Calculated properties

crystal & space group & case & method & calculated band gap [eV] \\
\hline
FeCo4Pt5 & Pmmm & - & HSE06 & 0.00 \\
ZrS$_{2}$I$_{2}$ & C2/m & ultrathin sheet, 1 layer & HISS+SOC & 2.67 \\